Pd2CoIn (P4/mmm) was studied in MACE-MPA-0 (machine-learned potential), where its volume equals 16 Å³ per atom.

Within MACE-MPA-0 (machine-learned potential), Nb2O5 (Pnma) is found to have a formation energy of -2.7 eV per atom. In experiments on Nb2O5 (phase not stated), the formation enthalpy is -1905 kJ/mol, or -2.821 eV/atom (298 K).

Lu2Br5 (P21/m) (+3% axial strain along [010] at fixed cross-section) was studied in rev-vdW-DF2, where its calculated band gap equals 0.0 eV.

C26H10N4 (P-1) (at 4 GPa) was studied in r2SCAN+D3(BJ), where its lattice constant a equals 3.516 Å, its lattice constant b equals 8.891 Å, its lattice constant c equals 11.48 Å, its density equals 1.754 g/cm³, its mean distance to the nearest neighbour equals 1.188 Å and its shortest distance from C to its first shell of neighbours equals 1.078 Å.

Within BLYP, Al13C2 (R-3m) is found to have a volume of 22 Å³ per atom.

Within PBEsol+DMFT, TiPt2Al4 (R-3m) ((11-20)-plane biaxial strain: +0.75%) is found to have a largest lasting moment of a d shell in the paramagnet of 0.602 μB, a largest instantaneous moment of a d shell of 1.746 μB and a mass enhancement of the quasiparticles of 1.371.

Mo2AlCo5 (Amm2) was studied in r²SCAN (remark: doubtful), where its magnetic moment equals 0.1 μB per atom.

In3Al2N2As3 (R3m) (same cell size and shape as In3Al2N2P3) was studied in r²SCAN, where its density of states within about 0.2 eV of the Fermi level equals 0.065 states/eV per atom.

Within GFN1-xTB (tight binding), Ti3TaC3 (Cmcm) ((010)-plane biaxial strain: +1.6%) is found to have an energy relative to the unstrained cell of 7.668 meV/atom and a mean in-plane stress, positive in tension of 7.018 GPa.

AuBiO2 (C2/m) was studied in r²SCAN (remark: doubtful), where its hole mass (harmonic mean over directions) equals 1.573 m_e.

Within GGA-PBEsol, Ta7Pt6 (R-3m) is found to have a formation energy of -0.5 eV per atom.

Zr4TlCdC2 (P-6m2) was studied in PET-MAD-S 1.6 (machine-learned potential), where its volume equals 18 Å³ per atom.

Within r²SCAN, Cd3Y4Fe2 (P2/m) is found to have a mean distance from the Cd site to its first shell of neighbours of 3.397 Å.

TlFeCl6 (R-3) (spins 120° spiral) was studied in GGA-PBEsol, where its mean distance to the nearest neighbour equals 2.395 Å.

TiVSn2S8 (P2/m) ((001)-plane biaxial strain: +1%) was studied in rev-vdW-DF2, where its magnetic moment equals 0.1 μB per atom.

Within PET-MAD-S 1.6 (machine-learned potential), YAlO3 (Pnma) (+1% biaxial strain in the (001) plane, other dimensions held) is found to have an energy relative to the unstrained cell of 2.838 meV/atom and a mean in-plane stress, positive in tension of 4.368 GPa.

KIrS2 (R-3m) was studied in DD-r2SCANH, where its calculated smallest direct gap equals 2.418 eV.

Mn2Co3Si (Cmmm) was studied in SevenNet-0 (machine-learned potential), where its lowest optical phonon at the zone centre (negative if imaginary) equals -41.98 cm⁻¹.

Al2PAs (R-3m) (same cell size and shape as Ga2PAs) was studied in GGA-PBEsol, where its calculated smallest direct gap equals 0.529 eV.

LiTiSe2 (R-3m) was studied in r²SCAN, where its volume equals 19 Å³ per atom.

Ta4AlW5 (P4/mmm) ((100)-plane biaxial strain: -2.4%) was studied in MACE-MPA-0 (machine-learned potential), where its energy relative to the unstrained cell equals 26.64 meV/atom and its mean in-plane stress, positive in tension equals -10.93 GPa.

Ca3In2O6 (I4/mmm) (12 GPa) was studied in r²SCAN, where its median energy of the optical transitions equals 8.423 eV.

PbZnSSe (P63mc) was studied in HSE, where its volume equals 29 Å³ per atom.

Sr3HfMn2O9 (P-3m1) was studied in TASK (remark: doubtful), where its electron effective mass equals 0.65 electron masses.